With Boltzmann equation in r²SCAN+U, we obtain for cubic Mo₂CaO₄ (space group Fd3̄m) (remark: without scattering by spins) a κ_L,max/κ_L,min at 300 K from the r²SCAN+U phonon BTE of 1.00, a lowest directional κ_L at 300 K (r2SCAN+U, phonon BTE) of 13.79 W/mK and a r2SCAN+U BTE lattice thermal conductivity κ_lat at 300 K, averaged over x, y and z of 13.79 W/mK.